{"formula": "face-centred cubic copper (100) surface beneath a thin melt-quenched aluminum layer", "case": "overlayer of 26 atoms/nm², configurational average (n = 2), 102 Å² surface supercell", "xc": "DFT (r2SCAN)", "remark": "a learned potential made the layer", "d_Cu-Al (mean, added atom–substrate bonds) [Å]": 2.58}
{"formula": "AlH3(N(CH3)3) adsorbed on Al-terminated θ-CuAl2(001)", "xc": "r2SCAN+rVV10//rev-vdW-DF2", "remark": "the same calculation in rev-vdW-DF2 missed its lab check on binding energies", "ΔG_ads (harmonic approximation, 200 °C, 10 Pa) [eV]": -0.63, "ΔG_ads (harmonic approximation, 300 °C, 10 Pa) [eV]": -0.35, "ΔG_ads (harmonic approximation, 400 °C, 10 Pa) [eV]": -0.08}
{"formula": "Ta(CH₃O)₃(a) → Ta(CH₃O)₂(a) + CH₃O(a) at the Si-terminated TaSi₂(101̄2) surface", "xc": "harmonic transition-state theory on rev-vdW-DF2", "remark": "this method missed its lab check on barriers; the surface itself rearranges; only an estimate, as no saddle converged", "decadic logarithm of the forward rate coefficient in s⁻¹ at 200 °C": 6.4, "decadic logarithm of the forward rate coefficient in s⁻¹ at 300 °C": 7.6, "decadic logarithm of the forward rate coefficient in s⁻¹ at 400 °C": 8.4, "log10 kb (s⁻¹ per site, unit coverages) at 300 °C": 4.4}
{"formula": "formation of [Sn(H3SiO4)(H2O)4]⁺ from [Sn(H2O)5]²⁺ and H3SiO4⁻ with release of H2O in aqueous solution", "case": "ligand, in any protonation state: silicate", "xc": "PBE0-D3(BJ)/SMD//B3LYP-D4 with no outer waters", "remark": "the same calculation in ωB97M-V/SMD missed its lab check; the method's mean absolute error on like measurements is 8.8 log units", "lg K for complex formation at 25 °C": 16.2}
{"formula": "gaseous ZrMeCl2", "case": "name: dichloro(methyl)zirconium", "xc": "ωB97M-V//ωB97X-D3(BJ)", "Zr 4d character of the vertically ionized orbital [%]": 69, "Zr 5s character of the vertically ionized orbital [%]": 24, "fraction of the vertically ionized orbital outside the occupied free-atom shells [%]": 4, "RMS radius of the vertically ionized orbital [Å]": 1.6}
{"formula": "H-terminated Si(001)-(2×1) under −3.0% in-plane strain", "case": "reaction GeH4(g) + H* → GeH3* + H2(g) (exchange with a surface group; the two bonds swap partners) at a surface Si atom, 2.22 nm² surface cell", "xc": "r2SCAN+rVV10", "d(Ge–Si) at the TS (bond formed) [Å]": 2.82, "TS distance between the two H atoms that become bonded [Å]": 1.15, "R(Ge-H) in the transition-state geometry, bond broken [Å]": 1.84, "R(Si-H) in the transition-state geometry, bond broken [Å]": 1.69, "lower bound on the imaginary frequency of the transition state [cm^-1]": 1362}
{"formula": "otherwise clean GaN(10-10), with one Al atom in the nearest like top site that isn't bonded to the site", "case": "reaction H* + H* → H2(g) (recombinative desorption) at two bonded surface atoms (Ga-H and N-H), 1.32 nm² surface cell", "xc": "RPBE//r2SCAN+rVV10", "remark": "not checked against measurements", "reaction energy with products at infinite separation [eV]": 1.58, "reaction energy with products still adsorbed [eV]": 1.62, "energy cost of desorbing the gaseous product from the surface [eV]": -0.04}
{"formula": "splitting of chemisorbed AlH(CH3)2Br into adsorbed Al(CH3)2Br and a hydrogen adatom on Al-terminated Al3Ta(110)", "xc": "RPBE//rev-vdW-DF2", "energy barrier for the surface reaction from the adsorbed initial state [eV]": 0.69}